shorted metal/AlN/metal structure ((0001)-oriented wurtzite film, Ru(0001) electrodes), 8 cation planes thick, hcp Ru strained to fit the film, abrupt single-domain model, with 1 N added for each outermost cation at its top interface, polarized away from the top interface | PBEsol on r2SCAN+rVV10 geometries (remark: not checked against measurements; sensitive to the k-mesh in the reference capacitor) | Φn(top interface) − Φn(stoichiometric top interface): 0.24 eV
ferroelectric o-phase (Pca21) Hf0.5Zr0.5O2 (001) layer between two grounded Ta-terminated TaN (111) contacts, 8 cation planes thick, ordered alloy, rock-salt TaN strained to fit the film, abrupt single-domain model, polarization counted from cubic fluorite, with 1/2 O removed and 1/2 N added for each outermost cation at its top interface, polarized away from the top interface | PBEsol on r2SCAN+rVV10 geometries (remark: not checked against measurements; an electrode reconstructed; an electrode reconstructed in the reference capacitor) | Φn(top interface) − Φn(stoichiometric top interface): 0.33 eV
ferroelectric o-phase (Pca21) Hf0.5Zr0.5O2 (001) layer between two grounded O-terminated RuO2 (100) contacts, 8 cation planes thick, ordered alloy, rutile RuO2 strained to fit the film, abrupt single-domain model, polarization counted from cubic fluorite, with 1/2 N added for each outermost cation at its top interface, polarized toward the top interface | LDA on r2SCAN+rVV10 geometries (remark: not checked against measurements; sensitive to spin; sensitive to spin in the reference capacitor; the reference film became distorted at an interface) | Φn(top interface) − Φn(stoichiometric top interface): 1.12 eV
ferroelectric Pca2_1 ZrO2(001) film sandwiched between W(110) electrodes under short-circuit conditions, 8 cation planes thick, bcc W strained to fit the film, abrupt single-domain model, polarization counted from cubic fluorite, with 1/2 H added for each outermost cation at its top interface, polarized away from the top interface | TASK on r2SCAN+rVV10 geometries (remark: not checked against measurements) | Φn(top interface) − Φn(stoichiometric top interface): -0.03 eV
a shorted capacitor of polar (Pca21) Hf0.5Zr0.5O2 (001) between Ti-ended TiN(111) electrodes, 8 cation planes thick, ordered alloy, rock-salt TiN strained to fit the film, single domain, polarization counted from cubic fluorite, with Sn in place of all the outermost cations at its top interface, polarized away from the top interface | RPBE on r2SCAN+rVV10 geometries (remark: not checked against measurements; an interface reacted; the film became distorted at an interface; the reference film became distorted at an interface) | Φn(top interface) − Φn(stoichiometric top interface): 1.57 eV
ferroelectric Pca2_1 Hf0.5Zr0.5O2(111) film sandwiched between Ru(0001) electrodes under short-circuit conditions, 6 cation planes thick, ordered alloy, hcp Ru strained to fit the film, abrupt single-domain model, polarization counted from cubic fluorite, with Hf in place of all the outermost cations at its top interface, polarized toward the top interface | r2SCAN+rVV10 (remark: not checked against measurements) | Φn(top interface) − Φn(stoichiometric top interface): -0.10 eV
polar orthorhombic Hf0.5Zr0.5O2(111) thin film (space group Pca2_1) with platinum (111) top and bottom electrodes shorted together, 6 cation planes thick, ordered alloy, fcc Pt strained to fit the film, abrupt single-domain model, polarization counted from cubic fluorite, with 1 O added for each outermost cation at its top interface, polarized toward the top interface | LDA on r2SCAN+rVV10 geometries (remark: not checked against measurements; an electrode reconstructed; an electrode reconstructed in the reference capacitor) | Φn(top interface) − Φn(stoichiometric top interface): 0.84 eV
ferroelectric Pca2_1 HfO2(111) film sandwiched between Ru(0001) electrodes under short-circuit conditions, 6 cation planes thick, hcp Ru strained to fit the film, abrupt single-domain model, polarization counted from cubic fluorite, with 1/2 F added for each outermost cation at its top interface, polarized away from the top interface | TASK on r2SCAN+rVV10 geometries (remark: not checked against measurements) | Φn(top interface) − Φn(stoichiometric top interface): 0.50 eV
polar orthorhombic Hf0.5Zr0.5O2(111) thin film (space group Pca2_1) with rhodium (111) top and bottom electrodes shorted together, 6 cation planes thick, ordered alloy, fcc Rh strained to fit the film, abrupt single-domain model, polarization counted from cubic fluorite, with 1/2 O removed and 1/2 F added for each outermost cation at its top interface, polarized away from the top interface | r2SCAN+rVV10 (remark: not checked against measurements) | Φn(top interface) − Φn(stoichiometric top interface): -0.31 eV
ferroelectric Pca2_1 Hf0.5Zr0.5O2(001) film sandwiched between W(110) electrodes under short-circuit conditions, 8 cation planes thick, ordered alloy, bcc W strained to fit the film, abrupt single-domain model, polarization counted from cubic fluorite, with 1/2 O removed and 1/2 N added for each outermost cation at its top interface, polarized toward the top interface | r2SCAN+rVV10 (remark: not checked against measurements) | Φn(top interface) − Φn(stoichiometric top interface): -0.77 eV
CoSi2(001)/Pca2_1-Hf0.5Zr0.5O2(001)/CoSi2(001) junction in short circuit with Si termination of both electrodes, 8 cation planes thick, ordered alloy, fluorite-type CoSi2 strained to fit the film, abrupt single-domain model, polarization counted from cubic fluorite, with 1/2 O removed for each outermost cation at its top interface, polarized away from the top interface | RPBE on r2SCAN+rVV10 geometries (remark: not checked against measurements; the electrode is strained by up to 5.1%) | Φn(top interface) − Φn(stoichiometric top interface): 0.21 eV
shorted MIM capacitor with a wurtzite Al0.67Sc0.33N(0001) dielectric and Mo(110) electrodes, 8 cation planes thick, ordered alloy with zigzag chains of the rarer cation, bcc Mo strained to fit the film, abrupt single-domain model, with 1/3 N removed and 1/3 O added for each outermost cation at its top interface, polarized toward the top interface | LDA on r2SCAN+rVV10 geometries (remark: not checked against measurements) | Φn(top interface) − Φn(stoichiometric top interface): -0.52 eV